PBE0-D3(BJ)/SMD//B3LYP-D4 gives aqueous-phase Si–H bond rupture in the hydrogen-rich nitride or polysilazane model SiH₂(NH₂)–H induced by OH⁻ (with 3 extra explicit water molecules and 1 M etchant, via an associative route) (remark: this method missed its lab check) a G_rel of the 3rd intermediate (adduct, T = 25 °C, zero at isolated reactants) of 15.1 kJ/mol, a relative Gibbs energy of TS4 (Si-H bond breaking, 25 °C, separated reactants set to zero) of 40.0 kJ/mol, a fourth-intermediate Gibbs energy measured from the separated reactants, with the bond broken and a new group on the center, 25 °C of 10.6 kJ/mol, a Gibbs energy of the fifth transition state relative to the separated reactants (Si-N breaks and 2 H transfers, 25 °C) of 15.5 kJ/mol and a Gibbs free energy of the product complex relative to the separated reactants at 25 °C of -72.3 kJ/mol.
r2SCAN-D4/SMD//B3LYP-D4 predicts that Si–O bond cleavage in SiF₃-OSiH₃ (SiO₂ cluster model) by acetic acid in aqueous solution (with 3 extra explicit water molecules and 1 M etchant, via an associative route) (remark: this method missed its lab check) has a G_rel of the 3rd intermediate (adduct, T = 25 °C, zero at isolated reactants) of 27.5 kJ/mol, a relative Gibbs energy of TS4 (Si-O bond breaking, 25 °C, separated reactants set to zero) of 47.4 kJ/mol and a Gibbs free energy of the product complex relative to the separated reactants at 25 °C of 27.0 kJ/mol.